[r²SCAN] cubic YTiCo₄ (F4̄3m): K_0 = 137 GPa
[r²SCAN] Hf2NbC2 (C2/c): occupation n_5d per Hf atom = 2.9, occupation n_4d per Nb atom = 4.0, occupied Nb 4d band centre relative to E_F = -3.10 eV, occupation n_2p per C atom = 3.3, occupied C 2p band centre relative to E_F = -3.74 eV
[r²SCAN+rVV10] Ca2(CN2)I2 (C2/m): hole effective mass along the b axis = 0.35 mₑ, effective mass of holes at 14° to the c-axis = 5.6 mₑ, m_h at 14° to the (100) plane normal = 14 mₑ
[r²SCAN] monoclinic BiZnVO₅ (P2₁/c): energy above the hull (EAH) = 11 meV per atom, cohesive energy per atom = 4.81 eV atom⁻¹, density = 6.03 g/cm³, formation energy E_f calculated with spin–orbit coupling (SOC) = -1.928 eV atom⁻¹
[r²SCAN+U] monoclinic Na₂FeRuO₆ (P2₁/c): Ru–O nearest-neighbor distance = 1.87 angstrom, Fe–O nearest-neighbor distance = 1.99 angstrom, Na–O nearest-neighbor distance = 2.31 angstrom
[r²SCAN+rVV10] FrRbTe (Pnma): average volume of francium atoms by Bader partitioning = 49.5 Å^3, average volume of rubidium atoms by Bader partitioning = 31.1 Å^3, average volume of tellurium atoms by Bader partitioning = 65.1 Å^3
[r²SCAN] Ca2Ga2Sn2O9 (Pbcn): occupation n_4s per Ga atom = 0.5, Ga 4s-band center vs. VBM (occupied states) = -5.32 eV, occupation n_4p per Ga atom = 0.8, Ga 4p-band center vs. VBM (occupied states) = -3.03 eV, occupation n_5s per Sn atom = 0.7, Sn 5s-band center vs. VBM (occupied states) = -6.03 eV
[r²SCAN] tetragonal SrMg₄Ir₂ (P4₂/mnm): imaginary dielectric function ε_2 (interband only) at 3 eV = 13, imaginary dielectric function ε_2 (interband only) at 5 eV = 3.0
[r²SCAN+rVV10] tetragonal KAg₂SbSe₄ (I4̄2m): computed direct band gap = 0.62 eV, computed band gap in the presence of spin-orbit coupling = 0.09 eV
[r²SCAN+rVV10] Y5Sb2Te2 (Cmce): total spin moment M_spin with spin–orbit coupling (SOC) = 0.80 μB per formula unit
[r²SCAN] orthorhombic La₂SiO₄Se (Pbcm): B/G = 2.09, longitudinal wave speed c_L = 5.44 km/s, shear-wave speed c_s = 2.94 km/s, Debye sound velocity v_D = 3.28 km/s, θ_D = 386 K, glass limit of κ_lat = 0.98 W/(m K)
[r²SCAN] monoclinic Mg₂Pd₂Si₃ (C2/m): elastic stiffness constant C11 = 182 GPa, elastic stiffness constant C12 = 66.6 GPa, elastic stiffness constant C13 = 83.3 GPa, elastic stiffness constant C22 = 214 GPa, elastic stiffness constant C23 = 102 GPa, elastic stiffness constant C33 = 168 GPa
[r²SCAN+rVV10 shifted to the HSE06 gap] orthorhombic RbCeAgS₃ (Cmcm): computed absorption onset relative to the band gap = 0.22 eV, threshold energy for direct absorption of 10 per micrometer = 2.30 eV, direct optical absorption coefficient α at λ = 589 nm = 0.89 per μm, theoretical maximum power conversion efficiency of a 0.5 μm thick solar cell from direct absorption = 17.9 %
[r²SCAN+rVV10] CsRbCl6 (P2/m): average Cs Bader charge = 0.88 e, average Rb Bader charge = 0.89 e, average Cl Bader charge = -0.29 e
[r²SCAN] AgMnNpS4 (Imma): formation enthalpy = -1.14 eV atom⁻¹
[HSE06] Ra2NCl (R-3m): computed direct band gap = 1.81 eV, computed band gap in the presence of spin-orbit coupling = 1.59 eV, computed minimum direct band gap with spin-orbit coupling = 1.74 eV
[r²SCAN] trigonal V₆WAl₂ (P3̄1m): net magnetization = 0.00 Bohr magnetons per atom
[r²SCAN] alpha-BaZrF₆: average volume of barium atoms by Bader partitioning = 23.4 Å^3, average volume of zirconium atoms by Bader partitioning = 9.5 Å^3, average volume of fluorine atoms by Bader partitioning = 13.4 Å^3
[r²SCAN+U+rVV10] monoclinic CuMg₂Cl₆ (C2/m): Cu–Cl nearest-neighbor distance = 2.30 angstrom, Mg–Cl nearest-neighbor distance = 2.41 angstrom
[r²SCAN] orthorhombic Mn₆FeRu (Cmmm): mean atomic volume = 13.6 Å3/atom
[r²SCAN] rhombohedral KSr₃IrO₆ (R3̄c): average K Bader charge = 0.77 e, average Sr Bader charge = 1.60 e, average Ir Bader charge = 1.89 e, average O Bader charge = -1.24 e
[r²SCAN] TiRh2 (Cmmm): average volume of titanium atoms by Bader partitioning = 9.3 Å^3, average volume of rhodium atoms by Bader partitioning = 16.7 Å^3
[r²SCAN] orthorhombic SrLaAu₂Ge₂ (Imm2): reflectivity (450 nm) = 35 %, reflectivity (550 nm) = 44 %, reflectivity (633 nm) = 52 %, reflectivity (650 nm) = 53 %
[r²SCAN+rVV10] triclinic C₁₅H₂₁NO₂ (P1̄): energy separation ΔE to the next valence band = 0.01 eV
[r²SCAN+rVV10] triclinic C₁₂H₉CdN₃O₄ (P1̄): occupation n_2p per N atom = 3.3, N 2p-band center vs. VBM (occupied states) = -4.54 eV, occupation n_1s per H atom = 0.7, H 1s-band center vs. VBM (occupied states) = -5.71 eV
[r²SCAN] orthorhombic LaNi₂Al₂ (Fddd): unscreened Drude plasma frequency ħω_p = 3.23 eV, lowest bare plasma energy over all polarisations = 2.90 eV, lowest-energy plasmon = 13.88 eV, −ε′/ε″ (633 nm) = 0.25, fraction of incident sunlight absorbed by an opaque specimen = 41 %, visible light transmittance of a 10 nm film = 33 %
[r²SCAN] orthorhombic Sc₃Zn₂Al (Cmmm): K_0 = 81 GPa
[r²SCAN] rhombohedral TlVF₂ (R3̄m): avg. spin mag. moment per V (own + induced) = 2.97 Bohr magnetons
[r²SCAN+rVV10] monoclinic SrCaY₂Te₄ (P2/m): average volume of strontium atoms by Bader partitioning = 19.5 Å^3, average volume of calcium atoms by Bader partitioning = 15.0 Å^3, average volume of yttrium atoms by Bader partitioning = 17.5 Å^3, average volume of tellurium atoms by Bader partitioning = 45.0 Å^3
[r²SCAN] CaPt6Ga4 (P-6m2): density of states at the Fermi level with spin-orbit coupling = 0.32 per eV per atom
[r²SCAN] orthorhombic Ta₅Nb₂Fe (Pbam): mean atomic volume = 17.2 Å3/atom
[r²SCAN+rVV10] monoclinic C₆H₁₅NO₈ (P2₁): electron density-of-states effective mass = 8.9 mₑ, effective density of states in the conduction band at room temperature = 6.6e+20 cm⁻³, splitting between the lowest and second-lowest conduction bands = 0.03 eV, hole effective mass = 12 mₑ, effective hole mass for density of states calculations = 17 mₑ, effective density of states in the valence band at room temperature = 1.7e+21 cm⁻³